Q: What does DFT (r2SCAN) give for neutral Vac_C in Y4CS (P2/m) (under carbon-rich conditions)?
A: The defect formation energy (no ionic relaxation) is 2.24 eV and the ΔM_net is 0.6 Bohr magnetons.

Q: What does DFT (r2SCAN) give for the (01-11) potassium hexafluorogermanate surface (P-3m1) (top layer 2 F, then F, from the bulk band edges)?
A: The electron affinity χ is 2.21 eV.